DFT results

Task: estimate the rev-vdW-DF2 result for La8P4Se2S (space group C2/m) (remark: doubtful: it includes the strain energy of another functional's geometry).
Answer: energy of mixing from La8P4S3 and La8P4Se3 in the C2/m structure 6.497 meV/atom